A surface Al atom (bonded to 5 O; 2.0 Å below the adsorbate-free surface's top heavy atom) beside reacted Ta(NMe2)5 (turned into C10H31N5Ta (with H from the slab, on O)) on Al2O3 (amorphous, 7.2 surface OH per nm²) (adsorbate coverage of 0.45 per nm²) was studied in PBEsol ΔSCF on r2SCAN+rVV10 geometries (remark: its lab check passed, but had no case like this; one small patch, and a learned potential made the glass; the surface is metastable, as it has a lower form; other products may be lower), where its XPS chemical shift of Al 2p3/2 from the substrate component equals 0.40 eV.